[rev-vdW-DF2] Au_5 cluster on monolayer MoTe2, lowest-energy geometry found, no chemical reaction with the support (remark: the same calculation in r2SCAN+rVV10 missed its lab check; the program warned about an electronic state; the flat form isn't level): average adatom–adatom binding energy per atom of the cluster, isolated-adatom reference (positive = attractive) = 0.93 eV, ΔE for detaching one adatom to infinite separation on the surface = 0.98 eV, E_form per atom (vs. bulk metal) = 1.17 eV, E_b = (E_slab + n E_atom − E_cluster/slab)/n = 2.20 eV, energy cost of dividing into two surface-bound clusters with 3 and 2 atoms = 1.25 eV